Task: estimate the harmonic transition-state theory on rev-vdW-DF2 result for the reaction SiH2Cl2* → SiHCl2* + H* on Ni/Si-terminated NiSi(111) precovered with 1.3 iPr-amd per nm² (1.54 nm² cell, iPr-amd: N,N'-diisopropylacetamidinate) (remark: this method missed its lab check on clean surfaces' barriers; the saddle is mainly another motion than the bond's breaking).
Answer: log10 of the forward rate constant in s⁻¹ (200 °C) 9.6, log10 of the forward rate constant in s⁻¹ (300 °C) 9.9, log10 of the forward rate constant in s⁻¹ (400 °C) 10.2, log10 of the backward rate constant in s⁻¹ (300 °C, per site at unit coverages) 1.6 and log10 of the reaction probability per collision from the gas (300 °C, if the layer doesn't block it) -1.6

Q: What does CCSD(T)//ωB97X-D3(BJ) give for the gas-phase dissociative ionization e⁻ + NiCpF → NiF⁺ + Cp + 2 e⁻ (remark: not checked against measurements)?
A: The thermochemical threshold energy at 0 K is 13.26 eV.

Q: What does PW6B95-D3(BJ) on a saddle from the learned potential OrbMol-v2 give for the gas-phase ligand exchange Nb((CH3)3CN)(N(CH3)2)3 + SiH(CH3)3 → NbH((CH3)3CN)(N(CH3)2)2 + Si(CH3)3(N(CH3)2) (remark: not checked against measurements; DFT didn't confirm this saddle)?
A: The transition-state electronic energy relative to the separated reactants (singlet path) is 26.1 kJ/mol.

Q: What does DFT-r2SCAN give for interstitial H in non-crystalline Sn-Zn oxide of metal ratio Sn:Zn = 1:1 (charge -1, hydroxyl O bonded to Sn at 2.01 and 2.20 Å, next O at 1.81 Å from H) (remark: a learned potential made the glass; this method's wavenumbers just missed their lab check)?
A: The harmonic O-H stretch wavenumber is 3283 cm-1, the O-H bond length is 0.990 Å and the Bader charge of H is 0.65 e.

Task: estimate the DFT-HSE06 result for substitutional Sc on the In site (Sc_In) in cubic ordered In0.75Al0.25As [P-43m] (ordered structure, atoms exchanged with the bulk elements) (remark: a hybrid suits this metal reservoir poorly; not checked against measurements).
Answer: formation energy with Fermi level in mid gap -1.25 eV, most stable charge with Fermi level in mid gap 0.00 e and formation energy with Fermi level at valence band top (charge 0) -1.25 eV

Task: estimate the RPBE//rev-vdW-DF2 result for the reaction Al(CH3)3* → Al(CH3)2* + CH3* on Al-terminated θ-CuAl2(001) precovered with 3.8 (Cp) per nm² (supercell area of 1.83 nm²) (remark: the surface itself rearranges; an adsorbed state may be short-lived; the barrier may be far too high, as the path may not begin at the reactant's lowest pose; the layer rearranges into a higher form than its reference, and a lower one may exist; the search may have missed a lower arrangement of the layer).
Answer: reverse activation barrier from the separately adsorbed products 0.71 eV

Task: estimate the DFT-r2SCAN result for an O atom (bonded to 4 Ga; 3.65 Å from the defect) at interstitial H (charge -1; as a hydroxyl; nearest metals Ga at 2.5 Å, Ga at 2.6 Å, In at 2.9 Å, In at 3.1 Å and Ga at 3.3 Å) in non-crystalline In-Ga oxide of metal composition In:Ga = 1:2 (remark: not checked against measurements; a learned potential made the glass; it may ionize in a larger cell; metals trap two of the electrons, and in HSE06 such forms are almost never as stable as charge +1; without the cell's charged background, about 0.2 eV higher per unit of positive charge; with the core hole its sign may differ).
Answer: initial-state O 1s binding-energy shift (relative to its element's mean in the defect-free film) 1.06 eV and initial-state O 1s binding-energy shift (relative to the same atom without the defect) -0.04 eV

Task: estimate the LAK on r2SCAN geometries result for an O atom (bonded to 3 In and 1 Ga; 2.65 Å from the defect) at an O vacancy (charge 0; the missing O was bonded to 3 In and 1 Ga; nearest metals In at 1.7 Å, Ga at 1.8 Å, In at 2.2 Å, In at 2.6 Å and Ga at 3.0 Å) in amorphous In-Ga oxide (In:Ga = 1:1) (remark: such values missed their lab check; a learned potential made the glass).
Answer: quadrupole coupling C_Q of ¹⁷O 2.17 MHz

Task: estimate the DFT-r2SCAN result for MgZnO2 (Pmc21) with Sb on 12.5% of the Mg sites (2.6×10²¹ cm⁻³) (ordered alloy, periodic array of neutral dopants, at the undoped r2SCAN lattice, site symmetry m) (remark: not checked against measurements; the host is distorted throughout the cell; another form is close in energy, and other methods may prefer it).
Answer: mean linear lattice strain if the cell were freed 0.847 %, lattice strain along a if the cell were freed 0.240 %, lattice strain along b if the cell were freed 0.018 %, lattice strain along c if the cell were freed 2.285 %, linear lattice strain per dopant density 3.20 Å³ and computed change in the band gap from the dopants' lattice strain alone -0.105 eV

Task: estimate the rev-vdW-DF2//r2SCAN+rVV10 result for the etch step (*Si)SiF3 + Br(g) → *Si• + SiBrF3(g) (Br• breaking the last Si-Si back bond; once the site has reacted with 2 F2) on Si(100)-(2×1), with one F on each dimer atom (1.18 nm² cell) (remark: r2SCAN+rVV10 missed its lab check on barriers; a barrierless path may exist; semilocal DFT tends to lower or remove radicals' barriers; without the halogen atom's spin-orbit coupling).
Answer: transition-state energy (relative to the separated reactants) 0.02 eV

Task: estimate the PW6B95-D3(BJ)//ωB97X-D3(BJ) result for the pre-reaction complex of the gas-phase protolysis Sn(NH2)Cl3 + NH3 → Sn(NH2)2Cl2 + HCl (2S+1 = 1) (remark: not checked against measurements).
Answer: enthalpy at 298 K relative to the separated reactants -51.7 kJ/mol

Task: estimate the DLPNO-CCSD(T)/CBS//B3LYP-D4 plus ωB97M-V/SMD solvation result for Ge–H bond cleavage in GeF3-H by F⁻ in aqueous solution (associative attack at 1 molar etchant, with 3 more water molecules included explicitly) (remark: this method missed its lab check; ωB97M-V's barriers for Ge and SiGe are far above those from measured etch rates).
Answer: log10 of the Eyring rate per bond in s⁻¹ (25 °C, 1 mol/L of etchant) -7.3

Q: What does LAK on r2SCAN geometries give for an O atom (bonded to 4 In at 2.12 to 2.38 Å) in amorphous In2O3 (a-In2O3) (melt-quench model no. 5, without defects) (remark: such values missed their lab check; a learned potential made the glass)?
A: The quadrupole coupling C_Q of ¹⁷O is -1.88 MHz.

Task: estimate the r2SCAN ΔSCF result for an O atom (bonded to 1 Si at 1.86 Å, 2 Hf at 2.19 to 2.43 Å and 2 Ti at 2.42 to 2.43 Å; bonded to the added Si; 1.3 Å outside the electrode's outer plane that the polarization points towards) at Si on Ti's site (in the electrode's outer plane that the polarization points towards) in a stack of o-phase Hf0.5Zr0.5O2 MIM stack (TiN(111) electrodes, O excess of 5.6 atoms nm⁻²) (remark: atoms' shifts narrowly missed their lab check; one small model of the interface; the oxide has a head-to-head domain wall; the oxide's binding energies are probably too high).
Answer: core-level O 1s binding energy (from the Fermi level, calibrated to one measured line) 532.23 eV

Q: What does r2SCAN+rVV10 give for an O atom (in CHO2; bonded to C; accepting an H bond from O) of reacted HCOOH (split into CHO2 (on Ga) and H (on O)) on (010) β-Ga2O3 hydroxylated to 5.8 bridging and 5.8 terminal OH/nm² (surface concentration Γ = 0.73 nm⁻²) (remark: other products may be lower)?
A: The bond length O-C is 1.24 Å, the hydrogen-bond length from H to its acceptor (accepted from O) is 1.45 Å and the height above the adsorbate-free surface's top heavy atom is 1.0 Å.

Task: estimate the r2SCAN+rVV10//rev-vdW-DF2 result for the reaction WCl5(g) + 5/2 CH3CH2OH(g) → W(s) + 5/2 CH3CHO(g) + 5 HCl(g) (remark: this method missed its lab check, putting depositions too far uphill).
Answer: electronic reaction energy 3.33 eV, reaction free energy with each gas at 1 bar (200 °C) 0.05 eV, reaction free energy with each gas at 1 bar (300 °C) -0.49 eV and reaction free energy with each gas at 1 bar (400 °C) -1.04 eV